Simulation summary

PET-OMat-S (machine-learned potential) predicts that tetragonal TaMn2In [#123] has a volume per atom of 15.9 Å^3/atom. r2SCAN+D3(BJ) gives triclinic C36H30Te6 [#2] a volume per atom of 12.1 Å^3/atom. PBEsol predicts that tetragonal NaMg2InSe4 [#121] has a volume per atom of 28.1 Å^3/atom. MACE-MPA-0 (machine-learned potential) predicts that hexagonal SrZnSn [#187] has a volume per atom of 29.2 Å^3/atom. r2SCAN+D3(BJ) gives SnPt3Te8 [P-3m1] (+2% biaxial strain in the (0001) plane) a volume per atom of 26.5 Å^3/atom. r2SCAN+SOC predicts that orthorhombic Y2ScHf3Ir6 [#71] has a volume per atom of 18.0 Å^3/atom. rev-vdW-DF2 predicts that trigonal MoCl6 [#162] (1 GPa) has a volume per atom of 23.0 Å^3/atom. PET-OMat-S (machine-learned potential) predicts that tetragonal FePd9Zn2 [#123] has a volume per atom of 14.8 Å^3/atom.